DFT results

Formula & Space group & System & Theory & Remark & Result \\
\hline
cubic BAs & F-43m & Ge on B's site, charge +1 & r²SCAN & such values missed their lab check & initial-state chemical shift of the As 3d binding energy with respect to the defect-free host, averaged over 4 atoms located 2.3 Å from the center of the defect 0.66 eV \\
single-layer SnS with the SnS structure & - & at -2% strain along the zigzag axis with the other axis held, uniform polarization reversal at fixed lattice & HSE06 on r2SCAN+rVV10 geometries & not checked against measurements; not at this method's own saddle & energy barrier for polarization reversal 89.71 meV per 4-atom cell \\